crystal	symmetry	theory	result	experiment
CsC8	P6/mmm	r2SCAN	bare conduction-electron plasma energy Ep 3.89 eV; smallest principal Drude plasma energy ħω_p 0.94 eV; lowest-energy plasmon 2.35 eV; spectral width of the transmission window above the plasmon 0.73 eV; plasmonic figure of merit −ε′/ε″ at 633 nm 1.5; absorptance averaged over the solar spectrum in the opaque limit 53 %	CsC8 (phase not stated): plasma energy = 2 eV (single crystal, along c, approximate, effective Drude value, E parallel to c, polarized optical reflectance)
IrFe₂Ti	F4̄3m, No. 216	r2SCAN	bare conduction-electron plasma energy Ep 3.20 eV; lowest-energy plasmon 15.17 eV; absorptance averaged over the solar spectrum in the opaque limit 39 %; VLT (10 nm film) 19 %; absorptive part ε2 of the interband dielectric function averaged from 800 to 2500 nm 59	-
Ga₄Cu₈Y	I4/mmm, No. 139	r2SCAN	bare conduction-electron plasma energy Ep 4.92 eV; smallest principal Drude plasma energy ħω_p 4.67 eV; lowest-energy plasmon 14.19 eV; plasmonic figure of merit −ε′/ε″ at 633 nm 0.70; absorptance averaged over the solar spectrum in the opaque limit 32 %; VLT (10 nm film) 27 %	-
alpha-WB	I41/amd	r2SCAN	bare conduction-electron plasma energy Ep 5.91 eV; smallest principal Drude plasma energy ħω_p 4.95 eV; plasmonic figure of merit −ε′/ε″ at 633 nm 0.03; absorptance averaged over the solar spectrum in the opaque limit 34 %; VLT (10 nm film) 14 %; hyperbolic spectral bandwidth Δ(ħω) 0.00 eV	-